| formula | symmetry | method | plasma frequency [eV] | rms Fermi velocity [×10⁵ m/s] | resistivity times mean free path [×10⁻¹⁶ Ω m²] | lowest plasma frequency [eV] | highest plasma frequency [eV] | resistivity times mean free path along best axis [×10⁻¹⁶ Ω m²] |
|---|---|---|---|---|---|---|---|---|
| SnGa2Au4Ca | R-3m | DFT-r2SCAN | 5.70 | 9.71 | 15.4 | 2.61 | 6.73 | 11.3 |
| CoHfB3 | Cmcm | DFT-r2SCAN | 2.52 | 3.94 | 32.6 | 2.31 | 2.76 | 26.2 |
| Au2Cu2Mg | C2/m | DFT-r2SCAN | 8.02 | 11.6 | 8.97 | 7.79 | 8.38 | 8.19 |
| Rh5Gd2B4 | Fmmm | DFT-r2SCAN | 2.86 | 3.93 | 25.7 | 2.43 | 3.54 | 17.6 |